Calculations on the reaction Mo(CO)6 → Mo(CO)5* + CO* at a full inhibitor layer of acetylacetone (enol) (bound by Hacac → C5H7O2* + ½ H2; 3.4 per nm²) on bare TiN(100) (1.78 nm² cell) with r2SCAN+rVV10 (remark: not checked against measurements; its electronic state is in doubt) yield an energy barrier with respect to the adsorbed state of 1.60 eV.